First-principles data

Compound  Symmetry  Method  Remark  Highest optical phonon frequency at Γ [cm⁻¹]
Co2Cd2RbKCl12  C2, #5  PET-OMat-S (machine-learned potential)  without LO-TO splitting  324